DFT results

hybrid DFT (HSE06) run on CdCuAg4 (C2/m) finished: DOS near EF (about ±0.2 eV) = 0.237 states/eV per atom, Voigt–Reuss–Hill shear modulus = 23.28 GPa, E_VRH = 64.23 GPa, ν_VRH = 0.379, vL (polycrystal) = 3.506 km s⁻¹, polycrystalline transverse sound velocity = 1.547 km s⁻¹
PET-MAD-S 1.6 (machine-learned potential) run on AlCs₂Br₅ (No. 123) finished: Voigt–Reuss–Hill shear modulus = 6.81 GPa, E_VRH = 16.93 GPa, elastic constant C11 = 20.81 GPa, elastic constant C12 = 1.09 GPa, elastic constant C13 = 6.48 GPa, elastic constant C33 = 35.22 GPa
SG4 run on PtBa₄ (No. 221) finished: DOS near EF (about ±0.2 eV) = 0.763 states/eV per atom
DFT-PBEsol run on CdMg3SeTe3 (P3m1) finished: formation energy from the elements = -0.79 eV atom⁻¹
vdW-DF3-opt1 run on Pd₂VTa (No. 99) finished: volume per atom = 15.1 Å3/atom
hybrid DFT (HSE06) run on RhKSe₂ (No. 164) finished: frequency of the lowest Γ-point optical mode (negative values denote imaginary frequencies) = 96.49 cm^-1
rVV10 run on SiCl₃ (No. 148), at 2 GPa finished: volume per atom = 24.8 Å3/atom
rVV10 run on TaHfS3Se (P3m1) finished: frequency of the lowest Γ-point optical mode (negative values denote imaginary frequencies) = 24.20 cm^-1
PET-OMAD-S+D3(BJ) (machine-learned potential) run on WTiCdO₆ (No. 149) finished: elastic constant C44 = 45.22 GPa, ν_VRH = 0.322, vL (polycrystal) = 5.493 km s⁻¹, polycrystalline transverse sound velocity = 2.817 km s⁻¹, Debye temperature derived from elastic moduli = 413.1 K
MACE-MPA-0 (machine-learned potential) run on ordered Ba₀.₅Sr₀.₅Ir₂Ge₂ (No. 65) (remark: without LO-TO splitting) finished: top zone-centre optical mode = 209 cm^-1
DFT (LDA) run on PbBaCl₄ (No. 123) (remark: without LO-TO splitting) finished: top zone-centre optical mode = 211 cm^-1
DFT (r2SCAN) run on Ir₂VTaO₈ (No. 71), -0.5% biaxial strain in the (001) plane finished: unit-cell edge length a = 6.154 Å, lattice parameter b = 6.414 Å, lattice constant c = 6.514 Å, ρ_calc = 9.614 g/cc, average nearest-neighbor distance = 1.963 Å, shortest Ir nearest-neighbour distance = 1.985 Å
DFT (LDA) run on ordered Mg₀.₂Hg₀.₂Zn₀.₆S (No. 160) finished: volume per atom = 20.5 Å3/atom
MGGAC run on In3AlN2As2 (R3m) finished: calculated bandgap energy = 0.00 eV
MACE-MPA-0 (machine-learned potential) run on ordered V₂Si₀.₂₅Ge₀.₇₅ (No. 89), on the lattice of Mo8SiGe3 (remark: without LO-TO splitting) finished: top zone-centre optical mode = 282 cm^-1
CAM-B3LYP run on GeSb₂Te₄ (No. 160), +3% uniaxial strain along [11-20] finished: calculated lowest direct bandgap = 2.029 eV